Calculations on Pu2Na2O7 in C2/m, no. 12 with r²SCAN+U yield an average volume of sodium atoms by Bader partitioning of 8.9 Å^3, an average volume of plutonium atoms by Bader partitioning of 14.3 Å^3 and an average volume of oxygen atoms by Bader partitioning of 15.8 Å^3.
With r²SCAN+rVV10, we obtain for AgKCsBr3 in P2_1/m, no. 11 an average volume of cesium atoms by Bader partitioning of 38.7 Å^3, an average volume of potassium atoms by Bader partitioning of 21.2 Å^3, an average volume of silver atoms by Bader partitioning of 22.7 Å^3 and an average volume of bromine atoms by Bader partitioning of 42.1 Å^3.
With r²SCAN, we obtain for InCo4Sc in P6_3mc, no. 186 an average volume of scandium atoms by Bader partitioning of 10.4 Å^3, an average volume of cobalt atoms by Bader partitioning of 13.7 Å^3 and an average volume of indium atoms by Bader partitioning of 17.8 Å^3.
With r²SCAN, we obtain for Pd6Gd2Si in R-3m, no. 166 an average volume of gadolinium atoms by Bader partitioning of 16.5 Å^3, an average volume of palladium atoms by Bader partitioning of 19.2 Å^3 and an average volume of silicon atoms by Bader partitioning of 10.9 Å^3.